Simulation summary

DFT (PBE) predicts that the (010) FeB-type YNi surface (4.1 Å film) (remark: doubtful) has a work function of 3.17 eV.
DFT (PBE) predicts that the (110) MnCoPtNi surface (Pmm2) (4.3 Å film) has a work function of 4.79 eV.
DFT (PBEsol) gives a (100) slab of In6Al (about 12 Å thick, with Mg for the outermost In) a work function of 3.34 eV.
DFT-LDA gives the (10-10) Ta2NbN3 surface (P-62c) (4.5 Å film) a work function of 4.38 eV.
WC predicts that the (100) Zr4CN surface (Cmmm) (7.6 Å film) has a work function of 2.95 eV.
r2SCAN meta-GGA predicts that a (11-20) slab of molybdenum monocarbide (MoC) (about 7 Å thick) has a work function of 4.21 eV.
vdW-DF-cx predicts that the (11-20) facet of molybdenum mononitride (MoN) (P63/mmc) (4.3 Å film) has a work function of 3.96 eV. When MoN (phase not stated) is measured, the work function is 5.33 eV (capacitor top electrode material).
BLYP+D3 gives Si at the Sb position in a sheet of BiSbSeTe2 (1 in 4) (remark: doubtful) a work function of 4.35 eV.